First-principles data

Task: estimate the GGA-PBE result for the rock-salt RbH(110) surface (12.6 Å thick).
Answer: electron affinity χ 0.87 eV